Simulation summary

B3LYP-D4/C-PCM gives the transition state in the aqueous cleavage of the Si-O bond of Si(CH3)3-OSiH3 (a cluster model of a low-k organosilicate) by water (helped by HF) (3 further explicit waters, etchant at 1 mol/L, direct path with no adduct; at this point: Si-O forms, Si-O breaks and 5 H transfers) a Si–O(leaving group) distance of 2.462 Å, a magnitude of the imaginary wavenumber of 80 cm⁻¹, a length of the forming Si–O bond of 1.861 Å and a ∠(incoming group···central atom–leaving group) of 176 degrees.

B3LYP-D4/C-PCM predicts that the intermediate in the aqueous cleavage of the Si-O bond of Si(CH3)3-OSiH3 (a cluster model of a low-k organosilicate) by F⁻ with NH4⁺ (3 further explicit waters, etchant at 1 mol/L, its parts already together, associative path; at this point: adduct) has a Si–O(leaving group) distance of 1.851 Å, an internuclear separation R(Si–F) of the new bond of 1.963 Å and a new bond–leaving group bond angle of 178 degrees.

B3LYP-D4/C-PCM predicts that the first transition state in the aqueous cleavage of the Si-O bond of Si(CH3)(OH)2-OSiH3 (a cluster model of a low-k organosilicate) by F⁻ with NH4⁺ (3 further explicit waters, etchant at 1 mol/L, its parts already together, associative path; at this point: Si-F forms) has a Si–O(leaving group) distance of 1.678 Å, a magnitude of the imaginary wavenumber of 146 cm⁻¹, a length of the forming Si–F bond of 2.230 Å and a ∠(incoming group···central atom–leaving group) of 173 degrees.

B3LYP-D4/C-PCM gives the second transition state in the aqueous cleavage of the Si-O bond of Si(CH3)(OH)2-OSiH3 (a cluster model of a low-k organosilicate) by two HF (3 further explicit waters, etchant at 1 mol/L, its parts already together, associative path; at this point: 3 H transfers) a Si–O(leaving group) distance of 1.874 Å and a magnitude of the imaginary wavenumber of 536 cm⁻¹.

B3LYP-D4/C-PCM gives the second transition state in the aqueous cleavage of the Si-O bond of Si(CH2NH2)(OH)2-OSiH3 (a cluster model of a low-k film or a silane's monolayer) by HF (3 further explicit waters, etchant at 1 mol/L, associative path; at this point: Si-O breaks) a Si–O(leaving group) distance of 2.386 Å and a magnitude of the imaginary wavenumber of 135 cm⁻¹.

B3LYP-D4/C-PCM predicts that the first intermediate in the aqueous cleavage of the Si-O bond of SiH3-OH by HF (3 further explicit waters, etchant at 1 mol/L, associative path; at this point: adduct) has a Si–O(leaving group) distance of 1.871 Å, an internuclear separation R(Si–F) of the new bond of 1.770 Å and a new bond–leaving group bond angle of 177 degrees.

B3LYP-D4/C-PCM gives the intermediate in the aqueous cleavage of the Si-O bond of Si(OH)3-OAs(OH)2 (a cluster model of arsenic-doped oxide) by acid hydrolysis with H3O⁺ (3 further explicit waters, etchant at 1 mol/L, associative path; at this point: adduct) a Si–O(leaving group) distance of 1.787 Å.

B3LYP-D4/C-PCM predicts that the first intermediate of Si–O bond scission in Si(OSiH3)(OH)2-OSiH3 (SiO2 cluster model) by HF in water (4 further explicit waters, etchant at 1 mol/L, associative path; at this point: adduct) has a Si–O(leaving group) distance of 1.766 Å, an internuclear separation R(Si–F) of the new bond of 1.747 Å and a new bond–leaving group bond angle of 180 degrees.

B3LYP-D4/C-PCM gives the second transition state in the aqueous cleavage of the Si-O bond of Si(NH2)2(OH)-OSiH3 (a cluster model of silicon oxynitride) by HF with H3O⁺ (3 further explicit waters, etchant at 1 mol/L, its parts already together, associative path; at this point: 2 H transfers) a Si–O(leaving group) distance of 1.659 Å and a magnitude of the imaginary wavenumber of 436 cm⁻¹.

ωB97X-D3(BJ) predicts that the product complex (PC) for the ligand exchange Hf(CH3O)4(g) + Si2H6(g) → HfH(CH3O)3(g) + CH3OSiH2SiH3(g) (singlet) has a Si–O distance (bond formed in the reaction) of 1.74 Å and a Mayer bond order (MBO) of the Si–O bond created during the reaction of 0.79.

B3LYP-D4/C-PCM gives the first intermediate in the aqueous cleavage of the Si-O bond of SiF3-OGe(OH)3 (a cluster model of SiGe's oxide) by F⁻ (3 further explicit waters, etchant at 1 mol/L, associative path; at this point: adduct) a Si–O(leaving group) distance of 1.649 Å.

B3LYP-D4/C-PCM predicts that the fifth transition state in the aqueous cleavage of the Si-O bond of Si(OSiH3)F2-OSiH3 (a cluster model of SiO2) by H2PO4⁻ (3 further explicit waters, etchant at 1 mol/L, associative path; at this point: Si-O breaks) has a Si–O(leaving group) distance of 2.525 Å and a magnitude of the imaginary wavenumber of 62 cm⁻¹.